{"formula": "CsCl-type LaIn", "sg": "Pm-3m", "case": "(111) surface, ending in La over In", "xc": "r²SCAN", "electron work function [eV]": 2.50}
{"formula": "Sc4AsS2(001) surface", "sg": "Cmcm", "case": "a half layer of ScAs termination above Sc", "xc": "r²SCAN", "electron work function [eV]": 3.37}
{"formula": "CaNiSi2(010) surface", "sg": "Cmcm", "case": "a half layer of Ca termination above Ni", "xc": "r²SCAN", "electron work function [eV]": 2.25}
{"formula": "LaPt4Ge12(211) surface", "sg": "Im-3", "case": "Ge termination above Ge and Ge", "xc": "r²SCAN", "electron work function [eV]": 4.68}